Computed values

Task: estimate the GGA-PBE result for CdZn<sub>2</sub>Te<sub>3</sub> (C222<sub>1</sub>, #20) (biaxially strained by +2.25% in the (100) plane, cell otherwise fixed).
Answer: m<sub>e</sub>* 0.06 m0

Q: What does GGA-PBE give for RbLiTa<sub>2</sub>O<sub>6</sub> (R32, #155)?
A: The m<sub>e</sub>* is 0.47 m0.

Task: estimate the GGA-PBE result for AlBN<sub>2</sub> (Pmc2<sub>1</sub>, #26).
Answer: m<sub>e</sub>* 0.70 m0

Q: What does GGA-PBE give for La3YO6 (R-3) (-3% biaxial strain in the (0001) plane)?
A: The m<sub>e</sub>* is 0.62 m0.

Q: What does r²SCAN give for Cs<sub>3</sub>AgS (P6<sub>3</sub>/mmc, #194)?
A: The m<sub>e</sub>* is 0.57 m0.

Task: estimate the GGA-PBE result for ZnO (P6<sub>3</sub>mc, #186).
Answer: m<sub>e</sub>* 0.12 m0
In the lab, ZnO (wurtzite, P63mc) shows an electron mass of 0.27 m_e.

Q: What does GGA-PBE give for a sheet of Bi2Se2Te?
A: The m<sub>e</sub>* is 0.10 m0.

Q: What does GGA-PBE give for Sc<sub>3</sub>InAlN<sub>5</sub> (R3m, #160) (+2% axial strain along [1-100] at fixed cross-section) (remark: doubtful)?
A: The m<sub>e</sub>* is 0.48 m0.

Q: What does GGA-PBEsol give for Ga<sub>2</sub>B<sub>3</sub>P<sub>5</sub> (Imm2, #44) (remark: doubtful: the gap is so narrow that the bands may be inverted)?
A: The m<sub>e</sub>* is 0.36 m0.

Q: What does PBE+D3(BJ) give for ordered GaP<sub>0.2</sub>As<sub>0.8</sub> (R3m, #160) ((0001) in-plane biaxial strain of +0.5%)?
A: The m<sub>e</sub>* is 0.04 m0.

Task: estimate the GFN1-xTB (tight binding) result for α-Si<sub>3</sub>N<sub>4</sub> ((11-20) in-plane biaxial strain of +0.5%).
Answer: m<sub>e</sub>* 0.90 m0
When Si3N4 (amorphous) is measured, the electron mass is 0.5 m_e (film, approximate value).

Q: What does GGA-PBE give for ordered In<sub>0.5</sub>Ga<sub>1.5</sub>O<sub>3</sub> (Cm, #8) (uniaxial strain ∥ [001]: +2.4%) (remark: doubtful: the differences between the cells may be largely numerical noise or rounding)?
A: The m<sub>e</sub>* is 0.20 m0.

Q: What does GGA-PBE give for K2CuBiBr6 (Fm-3m) (on the lattice of K2CuBiI6)?
A: The m<sub>e</sub>* is 0.29 m0.

Q: What does r²SCAN+D3(BJ) give for PI<sub>3</sub> (R-3, #148) (P = 4 GPa)?
A: The m<sub>e</sub>* is 0.41 m0.

Q: What does GGA-PBE give for Tl2Y2S3O (Pm) (-1% biaxial strain in the (001) plane) (remark: doubtful)?
A: The m<sub>e</sub>* is 0.66 m0.

Q: What does GGA-PBE give for WMoO6 (P21) (+1% uniaxial strain along [100]) (remark: doubtful)?
A: The m<sub>e</sub>* is 0.45 m0.

Q: What does GGA-PBE give for MgZn<sub>2</sub>O<sub>3</sub> (P3m1, #156)?
A: The m<sub>e</sub>* is 0.23 m0.

Q: What does GGA-PBEsol give for MgAlLuO4 (I4mm)?
A: The m<sub>e</sub>* is 0.27 m0.

Q: What does AM05 give for Li<sub>2</sub>TaNbO<sub>6</sub> (R3, #146) ((0001) in-plane biaxial strain of +0.8%)?
A: The m<sub>e</sub>* is 1.21 m0.

Q: What does GGA-PBE give for KTaO<sub>3</sub> (Pm-3m, #221)?
A: The m<sub>e</sub>* is 0.41 m0.
As measured, KTaO3 (Pm-3m) has an electron mass of 0.8 m_e (perovskite, density-of-states, Seebeck coefficient).

Q: What does PW91 give for LaAgW<sub>2</sub>O<sub>8</sub> (C2/m, #12)?
A: The m<sub>e</sub>* is 1.57 m0.

Q: What does GGA-PBEsol give for BaCaW<sub>2</sub>O<sub>8</sub> (I-4, #82) (remark: doubtful)?
A: The m<sub>e</sub>* is 2.01 m0.

Task: estimate the r²SCAN result for YScGaN<sub>3</sub> (Pm, #6).
Answer: m<sub>e</sub>* 0.41 m0

Q: What does GGA-PBEsol give for MnZrO<sub>3</sub> (R-3, #148) (uniaxial strain ∥ [1-100]: -0.8%) (remark: doubtful)?
A: The m<sub>e</sub>* is 2.27 m0.

Task: estimate the GGA-PBE result for Cs<sub>2</sub>YAgF<sub>6</sub> (Fm-3m, #225) ((110) in-plane biaxial strain of +1.5%).
Answer: m<sub>e</sub>* 0.57 m0

Task: estimate the mBJ result for CdLaScO<sub>4</sub> (I4mm, #107).
Answer: m<sub>e</sub>* 1.36 m0

Q: What does LDA (VWN) give for ordered Sc<sub>0.5</sub>Ga<sub>0.5</sub>N (P3m1, #156) ((11-20) in-plane biaxial strain of +4.5%)?
A: The m<sub>e</sub>* is 0.21 m0.

Task: estimate the r²SCAN result for B-Ta2O5 (C2/c) (at 4 GPa).
Answer: m<sub>e</sub>* 1.64 m0

Task: estimate the AM05 result for 2H-SiC (P63mc) (+1.2% biaxial strain in the (10-10) plane).
Answer: m<sub>e</sub>* 0.36 m0
Measurements on unstrained SiC (phase not stated) find an electron mass of 0.6 m_e.

Task: estimate the LDA result for Zr<sub>2</sub>HfTiO<sub>8</sub> (P1, #1) ((100) in-plane biaxial strain of +1%).
Answer: m<sub>e</sub>* 2.23 m0

Q: What does GGA-PBE give for GeHf<sub>2</sub>N<sub>4</sub> (Pm, #6) (remark: doubtful)?
A: The m<sub>e</sub>* is 0.41 m0.

Task: estimate the vdW-DF2 result for HfPtSe<sub>4</sub> (P2/m, #10) (remark: doubtful: the gap is so narrow that the bands may be inverted).
Answer: m<sub>e</sub>* 0.31 m0